Relaxed structures from a DFT study of La on Ti's site at the top of the slip by 1/3[-12-10] on (10-10) in Ti (P63/mmc)

They can include metastable forms and reference structures, such as a clean host or a free molecule. Learned potentials proposed many of the starting structures, and made any amorphous part.

A guest at one site (LaTi143, net moment 0.1 μB), relaxed in r2SCAN with the slip held:
144
Lattice="5.8718 -9.2776 0 5.8718 9.2776 0 0.4404 0 23.0666" pbc="T T T"
Ti 5.871 -5.8 0.77
Ti 2.938 -1.159 0.769
Ti 5.871 -1.164 0.766
Ti 8.807 -1.159 0.762
Ti 2.938 3.479 0.769
Ti 5.871 3.483 0.766
Ti 8.807 3.479 0.762
Ti 5.871 8.119 0.77
Ti 4.402 -3.477 1.628
Ti 7.343 -3.491 1.627
Ti 1.471 1.16 1.624
Ti 4.403 1.16 1.629
Ti 7.334 1.16 1.616
Ti 10.275 1.16 1.623
Ti 4.402 5.796 1.628
Ti 7.343 5.81 1.627
Ti 4.401 -5.789 3.297
Ti 7.341 -5.814 3.309
Ti 4.404 -1.155 3.305
Ti 7.341 -1.173 3.278
Ti 10.273 -1.169 3.297
Ti 1.469 -1.144 3.309
Ti 4.404 3.475 3.305
Ti 7.341 3.493 3.278
Ti 8.79 1.16 4.148
Ti 5.844 -8.118 4.171
Ti 2.933 -3.453 4.188
Ti 5.881 -3.486 4.175
Ti 8.804 -3.505 4.188
Ti 2.946 1.16 4.199
Ti 5.896 1.16 4.174
Ti 5.881 5.805 4.175
Ti 5.884 -5.792 5.82
Ti 5.874 -1.179 5.797
Ti 8.799 -1.163 5.777
Ti 5.874 3.498 5.797
Ti 8.799 3.482 5.777
Ti 5.884 8.111 5.82
Ti 2.931 -1.166 5.875
Ti 2.931 3.485 5.875
Ti 4.412 -3.497 6.728
Ti 1.407 1.16 6.668
Ti 4.471 1.16 6.682
Ti 10.232 1.16 6.691
Ti 4.412 5.816 6.728
Ti 7.35 -3.479 6.769
Ti 7.34 1.16 6.758
Ti 7.35 5.798 6.769
Ti 4.349 -5.784 8.277
Ti 7.259 -5.775 8.346
Ti 1.387 -1.183 8.346
Ti 4.502 -1.221 8.28
Ti 7.378 -1.171 8.306
Ti 10.22 -1.174 8.277
Ti 4.502 3.541 8.28
Ti 7.378 3.49 8.306
Ti 5.688 -8.118 9.247
Ti 8.822 -3.573 9.412
Ti 5.868 -3.493 9.375
Ti 2.95 -3.385 9.412
Ti 8.808 1.16 9.403
Ti 5.868 5.812 9.375
Ti 6.011 1.16 9.491
La 2.959 1.16 9.558
Ti 4.829 -5.823 10.936
Ti 10.701 -1.135 10.936
Ti 4.881 -1.236 11.016
Ti 7.748 -1.169 10.988
Ti 7.748 3.489 10.988
Ti 4.881 3.555 11.016
Ti 7.791 -5.681 11.163
Ti 1.919 -1.277 11.163
Ti 6.29 -8.118 12.04
Ti 3.4 -3.506 12.089
Ti 6.3 -3.485 12.071
Ti 9.272 -3.453 12.089
Ti 6.304 1.16 12.117
Ti 9.224 1.16 12.073
Ti 6.3 5.804 12.071
Ti 3.407 1.16 12.206
Ti 6.282 -5.808 13.639
Ti 6.319 -1.176 13.643
Ti 9.244 -1.158 13.626
Ti 6.319 3.496 13.643
Ti 9.244 3.477 13.626
Ti 6.282 8.128 13.639
Ti 3.404 -1.172 13.669
Ti 3.404 3.491 13.669
Ti 4.845 -3.482 14.585
Ti 7.78 -3.5 14.56
Ti 1.911 1.16 14.566
Ti 4.852 1.16 14.602
Ti 7.78 1.16 14.57
Ti 10.705 1.16 14.554
Ti 4.845 5.801 14.585
Ti 7.78 5.819 14.56
Ti 4.84 -5.804 16.203
Ti 7.777 -5.799 16.206
Ti 1.905 -1.159 16.206
Ti 4.85 -1.163 16.218
Ti 7.781 -1.165 16.194
Ti 10.712 -1.155 16.203
Ti 4.85 3.483 16.218
Ti 7.781 3.484 16.194
Ti 6.311 -8.118 17.082
Ti 3.375 -3.477 17.086
Ti 6.314 -3.482 17.089
Ti 9.247 -3.481 17.086
Ti 3.373 1.16 17.091
Ti 6.318 1.16 17.1
Ti 9.246 1.16 17.089
Ti 6.314 5.801 17.089
Ti 6.31 -5.802 18.758
Ti 3.376 -1.159 18.762
Ti 6.317 -1.163 18.762
Ti 9.246 -1.161 18.757
Ti 3.376 3.479 18.762
Ti 6.317 3.483 18.762
Ti 9.246 3.481 18.757
Ti 6.31 8.121 18.758
Ti 4.845 -3.479 19.618
Ti 7.78 -3.483 19.621
Ti 1.908 1.16 19.621
Ti 4.846 1.16 19.62
Ti 7.78 1.16 19.621
Ti 10.714 1.16 19.616
Ti 4.845 5.799 19.618
Ti 7.78 5.802 19.621
Ti 4.844 -5.798 21.299
Ti 7.779 -5.8 21.303
Ti 1.907 -1.159 21.303
Ti 4.844 -1.16 21.3
Ti 7.781 -1.161 21.3
Ti 10.716 -1.16 21.299
Ti 4.844 3.48 21.3
Ti 7.781 3.48 21.3
Ti 9.249 1.16 22.149
Ti 6.311 -8.118 22.151
Ti 3.377 -3.476 22.153
Ti 6.312 -3.48 22.152
Ti 9.249 -3.482 22.153
Ti 3.377 1.16 22.153
Ti 6.311 1.16 22.154
Ti 6.312 5.8 22.152

A guest at one site (LaTi143, net moment 0.5 μB), relaxed in r2SCAN with the slip held:
144
Lattice="5.8718 -9.2776 0 5.8718 9.2776 0 0.4404 0 23.0666" pbc="T T T"
Ti 5.872 -5.799 0.76
Ti 2.936 -1.16 0.763
Ti 5.872 -1.162 0.76
Ti 8.807 -1.16 0.763
Ti 2.937 3.479 0.761
Ti 5.872 3.479 0.753
Ti 8.806 3.479 0.759
Ti 5.872 8.12 0.76
Ti 4.403 -3.481 1.624
Ti 7.339 -3.48 1.623
Ti 1.467 1.161 1.623
Ti 4.408 1.157 1.625
Ti 7.337 1.156 1.627
Ti 10.275 1.161 1.624
Ti 4.408 5.801 1.625
Ti 7.337 5.802 1.627
Ti 4.403 -5.799 3.293
Ti 7.341 -5.799 3.293
Ti 4.404 -1.164 3.293
Ti 7.337 -1.171 3.296
Ti 10.276 -1.156 3.293
Ti 1.465 -1.148 3.296
Ti 4.411 3.479 3.282
Ti 7.337 3.479 3.279
Ti 5.865 -8.119 4.184
Ti 2.922 -3.479 4.175
Ti 5.865 -3.478 4.184
Ti 8.822 -3.476 4.177
Ti 2.951 1.156 4.177
Ti 5.878 1.156 4.187
Ti 8.794 1.159 4.175
Ti 5.878 5.802 4.187
Ti 5.857 -5.799 5.791
Ti 2.933 -1.173 5.803
Ti 5.867 -1.15 5.817
Ti 8.805 -1.147 5.803
Ti 2.963 3.479 5.762
Ti 5.881 3.479 5.803
Ti 8.801 3.479 5.799
Ti 5.867 8.109 5.817
Ti 4.404 -3.479 6.731
Ti 7.349 -3.423 6.684
Ti 1.477 1.104 6.684
Ti 10.276 1.16 6.731
Ti 4.392 1.155 6.764
Ti 7.342 1.161 6.794
Ti 4.392 5.804 6.764
Ti 7.342 5.797 6.794
Ti 4.269 -5.799 8.299
Ti 4.374 -1.163 8.299
Ti 7.321 -1.199 8.35
Ti 10.246 -1.156 8.299
Ti 1.449 -1.12 8.35
Ti 4.556 3.479 8.294
Ti 7.345 3.479 8.324
La 7.414 -5.799 8.614
Ti 5.744 -8.211 9.358
Ti 2.931 -3.426 9.412
Ti 5.744 -3.387 9.358
Ti 5.894 1.103 9.396
Ti 8.803 1.106 9.412
Ti 5.894 5.856 9.396
Ti 8.919 -3.339 9.516
Ti 3.047 1.02 9.516
Ti 4.789 -5.799 10.978
Ti 4.835 -1.175 10.988
Ti 10.707 -1.144 10.988
Ti 4.844 3.479 10.983
Ti 7.745 3.479 11.011
Ti 1.932 -1.158 11.08
Ti 7.804 -1.162 11.08
Ti 7.843 -5.799 11.267
Ti 6.313 -8.11 12.013
Ti 6.313 -3.487 12.013
Ti 3.361 -3.476 12.074
Ti 9.278 -3.471 12.127
Ti 6.296 1.147 12.07
Ti 3.407 1.152 12.127
Ti 9.232 1.157 12.074
Ti 6.296 5.811 12.07
Ti 6.303 -1.176 13.637
Ti 6.307 3.479 13.617
Ti 9.234 3.479 13.629
Ti 6.303 8.134 13.637
Ti 6.289 -5.799 13.651
Ti 3.382 -1.168 13.667
Ti 9.254 -1.152 13.667
Ti 3.424 3.479 13.691
Ti 4.841 -3.481 14.547
Ti 7.778 -3.49 14.543
Ti 1.906 1.171 14.543
Ti 10.713 1.162 14.547
Ti 4.857 1.145 14.585
Ti 7.773 1.151 14.559
Ti 4.857 5.813 14.585
Ti 7.773 5.807 14.559
Ti 4.836 -5.799 16.195
Ti 7.781 -5.799 16.207
Ti 1.903 -1.153 16.195
Ti 4.848 -1.17 16.21
Ti 7.775 -1.166 16.195
Ti 10.72 -1.15 16.21
Ti 4.861 3.479 16.213
Ti 7.775 3.479 16.189
Ti 6.312 -8.112 17.073
Ti 3.372 -3.478 17.074
Ti 6.312 -3.485 17.073
Ti 9.248 -3.479 17.073
Ti 3.376 1.16 17.073
Ti 6.317 1.155 17.091
Ti 9.244 1.158 17.074
Ti 6.317 5.803 17.091
Ti 9.245 3.479 18.747
Ti 6.308 -5.799 18.753
Ti 3.373 -1.16 18.753
Ti 6.314 -1.166 18.755
Ti 9.245 -1.16 18.753
Ti 3.379 3.479 18.753
Ti 6.317 3.479 18.756
Ti 6.314 8.124 18.755
Ti 4.842 -3.479 19.609
Ti 7.781 -3.483 19.61
Ti 1.909 1.163 19.61
Ti 4.845 1.158 19.612
Ti 7.781 1.158 19.616
Ti 10.714 1.16 19.609
Ti 4.845 5.8 19.612
Ti 7.781 5.801 19.616
Ti 4.842 -5.799 21.291
Ti 7.78 -5.799 21.294
Ti 1.909 -1.156 21.294
Ti 4.843 -1.161 21.294
Ti 7.781 -1.163 21.294
Ti 10.715 -1.158 21.294
Ti 4.845 3.479 21.291
Ti 7.782 3.479 21.293
Ti 6.311 -8.116 22.144
Ti 3.375 -3.478 22.147
Ti 6.311 -3.481 22.144
Ti 9.249 -3.48 22.147
Ti 3.378 1.16 22.147
Ti 6.313 1.157 22.146
Ti 9.247 1.158 22.147
Ti 6.313 5.801 22.146

A guest at one site (LaTi143, net moment 0.7 μB), relaxed in r2SCAN with the slip held:
144
Lattice="5.8718 -9.2776 0 5.8718 9.2776 0 0.4404 0 23.0666" pbc="T T T"
Ti 5.873 -5.803 0.758
Ti 2.934 -1.155 0.757
Ti 5.875 -1.165 0.757
Ti 8.805 -1.164 0.757
Ti 2.934 3.475 0.757
Ti 5.875 3.485 0.757
Ti 8.805 3.483 0.757
Ti 5.873 8.123 0.758
Ti 4.403 -3.482 1.618
Ti 7.341 -3.489 1.627
Ti 1.467 1.16 1.642
Ti 4.412 1.16 1.615
Ti 7.341 1.16 1.618
Ti 10.267 1.16 1.62
Ti 4.403 5.802 1.618
Ti 7.341 5.808 1.627
Ti 4.414 -5.8 3.283
Ti 7.339 -5.79 3.323
Ti 1.467 -1.168 3.323
Ti 4.393 -1.163 3.275
Ti 7.342 -1.16 3.283
Ti 10.286 -1.158 3.283
Ti 4.393 3.482 3.275
Ti 7.342 3.479 3.283
Ti 2.965 1.16 4.147
Ti 5.848 -8.118 4.158
Ti 2.945 -3.502 4.178
Ti 5.863 -3.464 4.174
Ti 8.817 -3.456 4.178
Ti 5.875 1.16 4.171
Ti 8.799 1.16 4.182
Ti 5.863 5.783 4.174
Ti 5.802 -5.727 5.782
Ti 3.006 -1.232 5.77
Ti 5.887 -1.178 5.814
Ti 8.793 -1.17 5.834
Ti 5.887 3.497 5.814
Ti 8.793 3.489 5.834
Ti 3.006 3.552 5.77
Ti 5.802 8.046 5.782
Ti 4.519 1.16 6.732
Ti 7.328 1.16 6.726
Ti 10.166 1.16 6.733
Ti 4.403 -3.491 6.808
Ti 7.341 -3.489 6.753
Ti 4.403 5.81 6.808
Ti 7.341 5.808 6.753
La 1.472 1.16 7.047
Ti 4.401 -1.158 8.304
Ti 7.332 -1.156 8.312
Ti 4.401 3.477 8.304
Ti 7.332 3.476 8.312
Ti 4.413 -5.811 8.364
Ti 7.341 -5.638 8.405
Ti 1.469 -1.32 8.405
Ti 10.285 -1.147 8.364
Ti 8.749 1.16 9.327
Ti 2.931 -3.497 9.412
Ti 5.861 -3.45 9.403
Ti 8.803 -3.461 9.412
Ti 5.883 1.16 9.397
Ti 5.861 5.77 9.403
Ti 5.8 -8.118 9.606
Ti 3.086 1.16 9.599
Ti 7.787 -5.81 11.035
Ti 4.821 -1.163 10.98
Ti 7.769 -1.16 10.99
Ti 1.915 -1.148 11.035
Ti 4.821 3.482 10.98
Ti 7.769 3.48 10.99
Ti 4.872 -5.782 11.061
Ti 10.743 -1.177 11.061
Ti 9.266 1.16 11.994
Ti 6.316 -8.118 12.126
Ti 3.371 -3.487 12.078
Ti 6.318 -3.476 12.069
Ti 9.243 -3.471 12.078
Ti 3.375 1.16 12.141
Ti 6.291 1.16 12.054
Ti 6.318 5.796 12.069
Ti 3.373 -1.179 13.642
Ti 6.303 -1.158 13.614
Ti 9.247 -1.143 13.621
Ti 3.373 3.498 13.642
Ti 6.303 3.477 13.614
Ti 9.247 3.463 13.621
Ti 6.325 -5.784 13.657
Ti 6.325 8.103 13.657
Ti 7.778 1.16 14.529
Ti 4.842 -3.486 14.557
Ti 7.782 -3.468 14.563
Ti 1.911 1.16 14.585
Ti 4.846 1.16 14.57
Ti 10.716 1.16 14.559
Ti 4.842 5.805 14.557
Ti 7.782 5.788 14.563
Ti 4.84 -5.799 16.196
Ti 7.783 -5.794 16.203
Ti 1.912 -1.165 16.203
Ti 4.847 -1.163 16.193
Ti 7.778 -1.152 16.186
Ti 10.712 -1.159 16.196
Ti 4.847 3.483 16.193
Ti 7.778 3.472 16.186
Ti 6.309 -8.118 17.08
Ti 3.376 -3.481 17.079
Ti 6.313 -3.48 17.076
Ti 9.247 -3.477 17.079
Ti 3.38 1.16 17.086
Ti 6.313 1.16 17.078
Ti 9.247 1.16 17.07
Ti 6.313 5.799 17.076
Ti 6.313 -1.16 18.747
Ti 9.246 -1.157 18.747
Ti 6.313 3.48 18.747
Ti 9.246 3.476 18.747
Ti 6.311 -5.798 18.751
Ti 3.379 -1.162 18.752
Ti 3.379 3.481 18.752
Ti 6.311 8.117 18.751
Ti 4.844 -3.481 19.611
Ti 7.78 -3.48 19.61
Ti 1.908 1.16 19.611
Ti 4.846 1.16 19.613
Ti 7.779 1.16 19.609
Ti 10.715 1.16 19.611
Ti 4.844 5.8 19.611
Ti 7.78 5.799 19.61
Ti 4.844 -5.799 21.292
Ti 7.78 -5.797 21.291
Ti 1.908 -1.162 21.291
Ti 4.845 -1.16 21.293
Ti 7.78 -1.159 21.288
Ti 10.715 -1.16 21.292
Ti 4.845 3.479 21.293
Ti 7.78 3.478 21.288
Ti 6.315 -8.118 22.146
Ti 3.375 -3.478 22.145
Ti 6.314 -3.482 22.145
Ti 9.247 -3.481 22.145
Ti 3.372 1.16 22.145
Ti 6.313 1.16 22.145
Ti 9.248 1.16 22.143
Ti 6.314 5.801 22.145

A guest at one site (LaTi143, net moment 0.1 μB), relaxed in r2SCAN with the slip held:
144
Lattice="5.8718 -9.2776 0 5.8718 9.2776 0 0.4404 0 23.0666" pbc="T T T"
La 2.934 3.479 0.736
Ti 5.762 -5.799 0.815
Ti 5.872 -1.159 0.753
Ti 8.808 -1.215 0.773
Ti 2.936 -1.104 0.773
Ti 5.981 3.479 0.814
Ti 8.809 3.479 0.8
Ti 5.872 8.117 0.753
Ti 4.375 -3.462 1.631
Ti 7.369 1.145 1.632
Ti 10.247 1.143 1.631
Ti 7.369 5.814 1.632
Ti 7.236 -3.401 1.727
Ti 1.364 1.082 1.727
Ti 4.507 1.084 1.726
Ti 4.507 5.875 1.726
Ti 4.398 -5.799 3.334
Ti 1.462 -1.193 3.338
Ti 4.41 -1.193 3.339
Ti 7.333 -1.126 3.338
Ti 10.282 -1.126 3.339
Ti 7.345 3.479 3.336
Ti 7.277 -5.799 3.41
Ti 4.468 3.479 3.412
Ti 5.884 -8.128 4.248
Ti 2.936 -3.488 4.242
Ti 5.884 -3.469 4.248
Ti 8.807 -3.458 4.182
Ti 2.935 1.139 4.182
Ti 5.86 1.151 4.247
Ti 8.808 1.169 4.242
Ti 5.86 5.808 4.247
Ti 5.844 -5.799 5.877
Ti 5.872 -1.159 5.876
Ti 8.808 -1.173 5.856
Ti 2.936 -1.147 5.856
Ti 2.935 3.479 5.852
Ti 5.9 3.479 5.881
Ti 8.808 3.479 5.877
Ti 5.872 8.117 5.876
Ti 4.399 -3.469 6.796
Ti 7.341 -3.487 6.784
Ti 10.271 1.15 6.796
Ti 1.47 1.168 6.784
Ti 4.401 1.168 6.782
Ti 7.345 1.152 6.796
Ti 4.401 5.79 6.782
Ti 7.345 5.807 6.796
Ti 4.403 -5.799 8.359
Ti 7.342 -5.799 8.355
Ti 1.472 -1.155 8.357
Ti 4.4 -1.154 8.354
Ti 7.344 -1.164 8.357
Ti 10.272 -1.165 8.354
Ti 4.4 3.479 8.356
Ti 7.343 3.479 8.369
Ti 5.875 -8.119 9.383
Ti 2.94 -3.477 9.4
Ti 5.875 -3.478 9.383
Ti 8.807 -3.479 9.385
Ti 2.935 1.16 9.385
Ti 5.866 1.159 9.38
Ti 8.812 1.157 9.4
Ti 5.866 5.799 9.38
Ti 4.842 -5.799 11.009
Ti 7.777 -5.799 11.01
Ti 1.909 -1.157 11.016
Ti 4.843 -1.159 11.01
Ti 7.78 -1.162 11.016
Ti 10.715 -1.16 11.01
Ti 4.847 3.479 11.01
Ti 7.785 3.479 11.024
Ti 6.31 -8.118 12.044
Ti 6.31 -3.479 12.044
Ti 9.248 -3.479 12.043
Ti 3.376 1.159 12.043
Ti 6.314 1.159 12.04
Ti 6.314 5.799 12.04
Ti 3.377 -3.477 12.052
Ti 9.249 1.157 12.052
Ti 6.31 -5.799 13.609
Ti 3.377 -1.157 13.614
Ti 6.312 -1.159 13.611
Ti 9.248 -1.163 13.614
Ti 3.376 3.479 13.603
Ti 6.314 3.479 13.61
Ti 9.25 3.479 13.613
Ti 6.312 8.117 13.611
Ti 4.842 -3.477 14.537
Ti 7.78 -3.478 14.532
Ti 1.908 1.159 14.532
Ti 4.845 1.16 14.531
Ti 7.782 1.158 14.536
Ti 10.714 1.157 14.537
Ti 4.845 5.799 14.531
Ti 7.782 5.8 14.536
Ti 4.842 -5.799 16.167
Ti 7.783 -5.799 16.163
Ti 1.908 -1.16 16.173
Ti 4.845 -1.16 16.173
Ti 7.78 -1.159 16.173
Ti 10.717 -1.16 16.173
Ti 4.841 3.479 16.163
Ti 7.783 3.479 16.166
Ti 6.31 -8.117 17.053
Ti 3.376 -3.479 17.066
Ti 6.31 -3.48 17.053
Ti 9.248 -3.469 17.054
Ti 3.376 1.149 17.054
Ti 6.314 1.161 17.052
Ti 9.248 1.16 17.066
Ti 6.314 5.797 17.052
Ti 6.308 -5.799 18.709
Ti 3.376 -1.154 18.744
Ti 6.312 -1.159 18.715
Ti 9.248 -1.165 18.744
Ti 3.376 3.479 18.702
Ti 6.316 3.479 18.709
Ti 9.248 3.479 18.73
Ti 6.312 8.117 18.715
Ti 4.842 -3.489 19.605
Ti 7.758 -3.464 19.594
Ti 1.886 1.145 19.594
Ti 4.866 1.145 19.594
Ti 7.783 1.169 19.605
Ti 10.714 1.169 19.605
Ti 4.866 5.814 19.594
Ti 7.783 5.789 19.605
Ti 7.76 -5.799 21.163
Ti 4.865 3.479 21.165
Ti 4.841 -5.799 21.29
Ti 1.891 -1.197 21.278
Ti 4.861 -1.198 21.278
Ti 7.763 -1.122 21.278
Ti 10.733 -1.121 21.278
Ti 7.783 3.479 21.29
Ti 9.249 -3.379 22.026
Ti 3.377 1.06 22.026
Ti 6.355 -8.115 22.172
Ti 3.376 -3.49 22.182
Ti 6.355 -3.482 22.172
Ti 6.269 1.162 22.171
Ti 9.248 1.171 22.182
Ti 6.269 5.796 22.171

A guest at one site (LaTi143), relaxed in r2SCAN with the slip held:
144
Lattice="5.8718 -9.2776 0 5.8718 9.2776 0 0.4404 0 23.0666" pbc="T T T"
Ti 2.941 -1.191 0.795
Ti 5.866 -1.128 0.795
Ti 8.813 -1.128 0.795
Ti 5.878 3.479 0.794
Ti 8.802 3.479 0.794
Ti 5.866 8.086 0.795
Ti 5.81 -5.799 0.868
Ti 2.998 3.479 0.868
Ti 7.339 -3.46 1.626
Ti 1.468 1.14 1.626
Ti 4.415 -3.469 1.683
Ti 4.393 1.15 1.683
Ti 10.287 1.149 1.683
Ti 7.34 1.167 1.677
Ti 4.393 5.808 1.683
Ti 7.34 5.791 1.677
Ti 4.38 -5.799 3.348
Ti 7.34 -5.799 3.328
Ti 4.404 -1.16 3.347
Ti 7.339 -1.172 3.329
Ti 10.276 -1.16 3.347
Ti 1.468 -1.147 3.329
Ti 4.428 3.479 3.348
Ti 7.34 3.479 3.35
Ti 5.873 -8.11 4.218
Ti 2.932 -3.471 4.226
Ti 5.873 -3.487 4.218
Ti 8.807 -3.487 4.218
Ti 2.935 1.168 4.218
Ti 5.876 1.152 4.226
Ti 8.804 1.152 4.226
Ti 5.876 5.807 4.226
Ti 5.873 -5.799 5.859
Ti 2.932 -1.156 5.858
Ti 5.875 -1.163 5.858
Ti 8.804 -1.164 5.858
Ti 2.935 3.479 5.859
Ti 5.874 3.479 5.865
Ti 8.807 3.479 5.865
Ti 5.875 8.121 5.858
Ti 4.405 -3.477 6.779
Ti 7.339 -3.479 6.779
Ti 1.467 1.159 6.779
Ti 4.403 1.159 6.778
Ti 7.34 1.159 6.786
Ti 10.276 1.158 6.779
Ti 4.403 5.799 6.778
Ti 7.34 5.799 6.786
Ti 4.407 -5.799 8.347
Ti 7.341 -5.799 8.344
Ti 1.466 -1.158 8.348
Ti 4.403 -1.16 8.347
Ti 7.338 -1.161 8.348
Ti 10.275 -1.16 8.347
Ti 4.403 3.479 8.35
Ti 7.342 3.479 8.353
Ti 5.873 -8.119 9.38
Ti 2.938 -3.479 9.382
Ti 5.873 -3.478 9.38
Ti 8.806 -3.477 9.375
Ti 2.935 1.158 9.375
Ti 5.87 1.159 9.378
Ti 8.81 1.159 9.382
Ti 5.87 5.799 9.378
Ti 4.841 -5.799 11.001
Ti 7.776 -5.799 10.994
Ti 1.909 -1.156 11.004
Ti 4.845 -1.159 11.004
Ti 7.781 -1.164 11.004
Ti 10.717 -1.161 11.004
Ti 4.846 3.479 11.005
Ti 7.782 3.479 11.006
Ti 6.31 -8.119 12.037
Ti 3.374 -3.477 12.04
Ti 6.31 -3.478 12.037
Ti 9.248 -3.478 12.033
Ti 3.376 1.159 12.033
Ti 6.316 1.158 12.038
Ti 9.246 1.158 12.04
Ti 6.316 5.8 12.038
Ti 6.315 -5.799 13.595
Ti 3.376 -1.16 13.605
Ti 6.312 -1.158 13.605
Ti 9.248 -1.159 13.605
Ti 3.372 3.479 13.594
Ti 6.315 3.479 13.597
Ti 9.246 3.479 13.598
Ti 6.312 8.116 13.605
Ti 4.842 -3.479 14.527
Ti 7.78 -3.468 14.526
Ti 1.908 1.148 14.526
Ti 4.846 1.16 14.525
Ti 7.78 1.16 14.541
Ti 10.714 1.16 14.527
Ti 4.846 5.798 14.525
Ti 7.78 5.798 14.541
Ti 4.84 -5.799 16.147
Ti 7.78 -5.799 16.136
Ti 4.848 3.479 16.145
Ti 1.908 -1.155 16.181
Ti 4.844 -1.159 16.153
Ti 7.78 -1.164 16.181
Ti 10.716 -1.161 16.153
Ti 7.78 3.479 16.168
Ti 6.292 -8.133 17.052
Ti 3.375 -3.488 17.063
Ti 6.292 -3.464 17.052
Ti 9.268 -3.465 17.051
Ti 3.396 1.145 17.051
Ti 6.314 1.169 17.063
Ti 9.247 1.168 17.063
Ti 6.314 5.789 17.063
Ti 6.295 -5.799 18.61
Ti 3.394 3.479 18.609
Ti 3.393 -1.197 18.726
Ti 6.296 -1.122 18.726
Ti 9.264 -1.122 18.726
Ti 6.314 3.479 18.738
Ti 9.247 3.479 18.738
Ti 6.296 8.081 18.726
Ti 7.78 -3.376 19.489
Ti 1.909 1.056 19.489
Ti 4.886 -3.483 19.627
Ti 4.803 1.163 19.626
Ti 7.78 1.173 19.636
Ti 10.757 1.163 19.627
Ti 4.803 5.796 19.626
Ti 7.78 5.786 19.636
Ti 4.736 -5.799 21.34
La 7.78 -5.799 21.256
Ti 4.844 -1.16 21.275
Ti 7.78 -1.207 21.295
Ti 10.716 -1.16 21.275
Ti 1.908 -1.112 21.295
Ti 4.952 3.479 21.338
Ti 7.781 3.479 21.323
Ti 3.35 -3.464 22.148
Ti 6.339 1.145 22.148
Ti 9.221 1.145 22.148
Ti 6.339 5.813 22.148
Ti 6.214 -8.196 22.24
Ti 6.214 -3.401 22.24
Ti 9.346 -3.402 22.239
Ti 3.475 1.082 22.239
